Calculations on the band of the O-H stretch of weakly hydrogen-bonded OH bonded to Si (the higher in wavenumber of 2 such; one mode per cell) at the reacting site before the step Hf-O-H* + AlMe3 → Hf-O-AlMe2* + CH4 (earlier: HfCl4 binds at O-H and loses Cl as HCl, then H2O replaces the grafted group's Cl with OH, releasing HCl (three times)) on (101)-oriented alpha-cristobalite SiO₂ with 4.9 Q3 Si-OH surface sites per nm² (in-plane cell area of 1.6 nm²) with rev-vdW-DF2 yield an average bond length for the stretching mode of 0.975 Å.
Calculations on the band of the Hf-O stretch of OH bonded to Hf (one mode per cell) at the reacting site after the step O-H* + O-Hf(OH)3* → (O)2Hf(OH)2* + H2O (earlier: HfCl4 binds at O-H and loses Cl as HCl, then H2O replaces the grafted group's Cl with OH, releasing HCl (three times)) on hydroxylated m-HfO₂(1̄11) surface (OH coverage: 2.3 nm⁻² terminal, 2.3 nm⁻² bridging) (in-plane cell area of 1.3 nm²) with rev-vdW-DF2 (remark: the product may have lower forms) yield an average bond length for the stretching mode of 1.944 Å.
With rev-vdW-DF2, we obtain for the band of the antisymmetric W-F stretch of F bonded to W (mixed with the W-O stretch of OH bonded to Ga and W; the lower in wavenumber of 2 such; one mode per cell) at the reacting site after the step O-WF5* + H2O → O-WF4(OH)* + HF (earlier: WF6 binds at O-H and loses F as HF) on a-InGaZnO₄ with 6.9 surface OH sites per nm² (in-plane cell area of 1.2 nm²) (remark: one small patch, and a learned potential made the glass; the product may have lower forms) an average bond length for the stretching mode of 1.937 Å.
Calculations on the band of the W-Cl stretch of Cl bonded to Ru and W (one mode per cell) at the reacting site after the step WCl4* → WCl3* + Cl* (earlier: WCl5 dissociates at its bond to Cl) on bare Ru(0001) (1.0 nm² cell) with r²SCAN+rVV10 (remark: the product may have lower forms) yield an average bond length for the stretching mode of 2.334 Å and a Cartesian interatomic force constant along the bond of 8.8 eV/Å².
With DFT-PBEsol, we obtain for the band of the N-H stretch of weakly hydrogen-bonded NH bonded to two Si (3 modes per cell) at the reacting site before the step N-H* + HfBr4 → N-HfBr3* + HBr on β-Si₃N₄(0001) with surface densities of 6.0 nm⁻² for NH₂ and 6.0 nm⁻² for NH (in-plane cell area of 1.5 nm²) an average bond length for the stretching mode of 1.040 Å.
Calculations on the band of the antisymmetric N-C stretch of CH3 bonded to N (the highest in wavenumber of 3 such; one mode per cell) at the reacting site after the step Ti(NMe2)4 → Ti(NMe2)3* + NMe2* on bare Ir(111) (1.0 nm² cell) with DFT-PBEsol (remark: the product may have lower forms) yield an average bond length for the stretching mode of 1.441 Å.
With r²SCAN+rVV10, we obtain for the band of the symmetric C-H stretch of CH3 bonded to three Mo (one mode per cell) at the reacting site after the step AlMe2(OiPr) → AlMe(OiPr)* + Me* on clean (110) surface of molybdenum (in-plane cell area of 1.1 nm²) (remark: the product may have lower forms) an average bond length for the stretching mode of 1.121 Å and a Cartesian interatomic force constant along the bond of 23.5 eV/Å².
With DFT-PBEsol, we obtain for the band of the Ru-C stretch of C bonded to O and Ru (mixed with the skeletal bend at C bonded to O and Ru; skeletal bend at Ru bonded to six C and O; one mode per cell) at the reacting site after the step Ru(chd)(CO)3 → Ru(chd)(CO)2* + CO (chd = 1,3-cyclohexadiene) on hydroxylated (0001) surface of α-Al₂O₃ at a bridging OH coverage of 15.3 nm⁻² (in-plane cell area of 1.4 nm²) (remark: the product may have lower forms) an average bond length for the stretching mode of 1.866 Å.